DFT results

| Crystal | Space group | System | Method | VBM depth below vacuum [eV] |
|---|---|---|---|---|
| C3 Nb1 Si2 | P3m1 | (112̄0)-oriented surface, d_slab = 6.3 Å | DFT-PBEsol | 4.27 |
| ordered Rb₀.₅Li₀.₅F | C2/c | (001)-oriented surface, d_slab = 7.7 Å | DFT-PBE | 6.04 |